{"compound": "Ag₂Sn", "system": "film, in (100) orientation,, about 7 Å thick, with Zr for the outermost Sn", "method": "LDA", "work function [eV]": 4.0}
{"compound": "Mg2RuIn", "space_group": "P63/mmc", "system": "(0001) surface, 12.5 Å film", "method": "r2SCAN", "work function [eV]": 3.3}
{"compound": "monoclinic Mg₅Pt₂ (001)", "space_group": "C2/c, #15", "system": "7.5 Å film", "method": "mTASK", "work function [eV]": 3.5}
{"compound": "MgPtPdAl", "space_group": "F-43m", "system": "(110) surface, 13.1 Å film", "method": "r2SCAN+SOC", "work function [eV]": 4.5}
{"compound": "tetragonal ScHfCo₂ (110)", "space_group": "P4/mmm, #123", "system": "6.6 Å film", "method": "HISS", "work function [eV]": 4.3}
{"compound": "tetragonal TbNi₂B₂C (100)", "space_group": "I4/mmm, #139", "system": "5.2 Å film", "method": "HSE12", "work function [eV]": 3.8}
{"compound": "Ag8Sb", "space_group": "I4/mmm", "system": "(100) surface, 8.7 Å film", "method": "LDA", "remark": "doubtful", "work function [eV]": 4.5}
{"compound": "YSi₂ (yttrium disilicide)", "system": "film, in (110) orientation,, about 8 Å thick", "method": "HSE06", "work function [eV]": 3.8}
{"compound": "rhombohedral Cr₂TaNbC₄ (112̄0)", "space_group": "R3̄m, #166", "system": "7.7 Å film", "method": "PBEsol", "work function [eV]": 4.4}
{"compound": "monoclinic NbMoAl₆ (010)", "space_group": "C2/m, #12", "system": "9.7 Å film", "method": "LDA", "work function [eV]": 4.3}
{"compound": "monoclinic Zr₄PtZn (100)", "space_group": "C2/m, #12", "system": "10.9 Å film", "method": "PBEsol", "work function [eV]": 3.9}
{"compound": "LaNi₃Zn₂", "system": "film, in (110) orientation,, about 12 Å thick (on the ordered crystal's own axes), with Pt for the outermost Ni", "method": "r2SCAN", "work function [eV]": 3.9}
{"compound": "tetragonal SmOBr (samarium oxybromide)", "space_group": "P4/nmm, #129", "system": "(100)-oriented surface, 3.9 Å film", "method": "PBEsol+SOC", "work function [eV]": 5.7}
{"compound": "Ti2CuAl4", "space_group": "R3m", "system": "(11-20) surface, 4.2 Å film", "method": "HSE12", "remark": "doubtful: the cells may differ in a second way, such as a distortion that only some of them made, so their differences needn't come from the stated change", "work function [eV]": 4.1}
{"compound": "tetragonal CoPt₄Ni (110)", "space_group": "P4/mmm, #123", "system": "7.7 Å film", "method": "HSE06", "work function [eV]": 5.0}
{"compound": "orthorhombic Y₃GeC (100)", "space_group": "Cmcm, #63", "system": "3.7 Å film", "method": "r2SCAN", "remark": "doubtful: the cells may differ in a second way, such as a distortion that only some of them made, so their differences needn't come from the stated change", "work function [eV]": 2.7}
{"compound": "Fe₃Co₄", "system": "film, in (001) orientation,, about 10 Å thick ({100} on the underlying cubic axes), with Ni for the outermost Co", "method": "HISS", "remark": "doubtful: the cells may be in different spin or electronic states, so their differences needn't come from the stated change", "work function [eV]": 3.6}
{"compound": "cubic MgAg₂In (110)", "space_group": "Fm3̄m, #225", "system": "7.0 Å film", "method": "MS-B86bl", "work function [eV]": 4.2}
{"compound": "tetragonal In₄SbTe₃ (100)", "space_group": "I4/mmm, #139", "system": "12.3 Å film", "method": "SOGGA", "work function [eV]": 4.4}
{"compound": "cubic Sc₆Al₂O (111)", "space_group": "Fm3̄m, #225", "system": "20.2 Å film", "method": "HSE06", "work function [eV]": 3.9}
{"compound": "trigonal Hf₂PdNi₃Al₂ (112̄0)", "space_group": "P3m1, #156", "system": "6.1 Å film", "method": "HSE06", "work function [eV]": 4.4}
{"compound": "orthorhombic NbWB (001)", "space_group": "Cmcm, #63", "system": "6.3 Å film", "method": "HSE06", "work function [eV]": 3.7}
{"compound": "hexagonal Sc₂GeN (112̄0)", "space_group": "P6₃/mmc, #194", "system": "8.0 Å film", "method": "LDA", "work function [eV]": 2.6}
{"compound": "Cu3Ge", "space_group": "I4/mmm", "system": "(100) surface, 14.7 Å film", "method": "r2SCAN", "work function [eV]": 4.7, "measured": "Cu3Ge (ε1, orthorhombic, Pmmn): work function 4.47 eV (film, epitaxial on c-plane sapphire, average, calibrated against HOPG, KPFM)"}
{"compound": "MnSeF", "space_group": "P3m1", "system": "sheet, 4 layers", "method": "r2SCAN+rVV10", "remark": "doubtful", "work function [eV]": 5.6}
{"compound": "NiCu4Al5", "space_group": "P4/mmm", "system": "(110) surface, 8.3 Å film", "method": "PBEsol", "work function [eV]": 4.6}
{"compound": "MoVS3Se", "system": "I substituting for S (site 2 of 3) in a sheet, 5.56% I", "method": "MGGAC", "remark": "doubtful", "work function [eV]": 6.2}
{"compound": "IrCuB", "space_group": "Fdd2", "system": "(010) surface, 9.9 Å film", "method": "r2SCAN", "work function [eV]": 5.3}
{"compound": "tetragonal VRuNiGa (100)", "space_group": "I4̄m2, #119", "system": "5.7 Å film", "method": "r2SCAN", "work function [eV]": 4.6}
{"compound": "CaIrNiP2", "space_group": "I-4m2", "system": "(100) surface, 5.9 Å film", "method": "r2SCAN", "work function [eV]": 4.0}
{"compound": "orthorhombic HfAs (001)", "space_group": "Cmcm, #63", "system": "17.5 Å film", "method": "optB86b-vdW", "work function [eV]": 3.5}
{"compound": "tetragonal ZrNbGa (100)", "space_group": "I4/mmm, #139", "system": "3.8 Å film", "method": "HSE12s", "work function [eV]": 3.7}